r2SCAN+rVV10 predicts that orthorhombic BaCuInSeS2 in Cmcm has a bulk elastic modulus of 55 GPa.